{"compound": "GaAl5Sb6", "space_group": "Pm", "system": "neutral Sb vacancy (site 5 of 6), 24-atom cell", "method": "PBE+D3", "remark": "doubtful", "net magnetic moment of the simulation cell (spin only) [Bohr magnetons]": 0.000, "maximum spin magnetic moment on a single atom [Bohr magnetons]": 0.000}